Calculations on Sb on Si's site next to a vacancy of Si in diamond cubic Si [Fd-3m] (charge -2, spin 1/2, about D3d symmetry, nucleus: Si with 4 Si at 2.34 to 2.37 Å, 2.34 Å from the atom with the most spin, mean of 12 alike) with r2SCAN on HSE06 geometries (remark: probably depends on the cell's size; sensitive to the k-mesh; the isotropic part lacks core polarization) yield a Si-29 contact hyperfine constant of 4.62 MHz and an A_dip(²⁹Si) (A∥ = A_iso + 2A_dip) of 0.34 MHz.

Calculations on a boron–boron defect pair (BC–BC) in 4H-carborundum (4H polytype, charge -1, spin 1/2, on the quasi-cubic site of C and the quasi-cubic site of C, about Cs symmetry, nucleus: Si with 4 C at 1.88 to 1.89 Å, 4.78 Å from the atom with the most spin, mean of 2 alike) with HSE06 (remark: the isotropic part lacks core polarization) yield a Si-29 contact hyperfine constant of -5.43 MHz and an A_dip(²⁹Si) (A∥ = A_iso + 2A_dip) of -1.58 MHz.

With HSE06, we obtain for a boron–copper defect pair (B(Si)–Cuᵢ) in α-quartz silicon(IV) oxide (charge -1, spin 1/2, about C2 symmetry, nucleus: Si with 4 O at 1.65 to 1.71 Å and 1 Cu at 2.34 Å, 2.34 Å from the atom with the most spin) (remark: this charge is never the stable one; the isotropic part lacks core polarization) a Si-29 contact hyperfine constant of -313 MHz and an A_dip(²⁹Si) (A∥ = A_iso + 2A_dip) of -21.8 MHz.

Calculations on B on Si's site next to a vacancy of N in Si2N2O [Cmc21] (charge -1, spin 1/2, about C1 symmetry, nucleus: Si with 1 O at 1.65 Å, 2 N at 1.74 to 1.77 Å and 1 Si at 2.48 Å, 3.43 Å from the atom with the most spin) with r2SCAN on HSE06 geometries (remark: this charge is never the stable one; the isotropic part lacks core polarization) yield a Si-29 contact hyperfine constant of -463 MHz and an A_dip(²⁹Si) (A∥ = A_iso + 2A_dip) of -19.5 MHz.

With r2SCAN on HSE06 geometries, we obtain for a phosphorus–vacancy defect pair (PSi–VSi) in zincblende SiGe (an ordered alloy, charge 0, spin 1/2, about C1 symmetry, nucleus: Si with 4 Ge at 2.40 to 2.49 Å, 5.81 Å from the atom with the most spin) (remark: the ground state is unsure; the isotropic part lacks core polarization) a Si-29 contact hyperfine constant of -34.7 MHz and an A_dip(²⁹Si) (A∥ = A_iso + 2A_dip) of -5.13 MHz.

Calculations on the titanium interstitial (Tiᵢ) in beta-trisilicon tetranitride (charge +1, spin 3/2, about S6 symmetry, nucleus: Si with 4 N at 1.72 to 1.76 Å, 3.47 Å from the atom with the most spin, mean of 6 alike) with DD-PBE0 on HSE06 geometries (remark: the isotropic part lacks core polarization) yield a Si-29 contact hyperfine constant of -6.42 MHz and an A_dip(²⁹Si) (A∥ = A_iso + 2A_dip) of -0.35 MHz.

Calculations on boron at the silicon position (BSi) in zircon-type hafnium(IV) silicate (charge 0, spin 1/2, about Cs symmetry, nucleus: Si with 4 O at 1.62 to 1.63 Å, 3.2 Å from the atom with the most spin) with r2SCAN on HSE06 geometries (remark: the isotropic part lacks core polarization) yield a Si-29 contact hyperfine constant of 1.43 MHz and an A_dip(²⁹Si) (A∥ = A_iso + 2A_dip) of -0.33 MHz.